Ba3SrO4 (space group Cmmm), interstitial Sr by r2SCAN with HSE06 band edges (remark: further charges may be stable) → (+1/+2) double donor level below the conduction band 0.01 eV, (0/+1) donor level above the valence band 3.40 eV, (0/+1) donor level below the conduction band 0.00 eV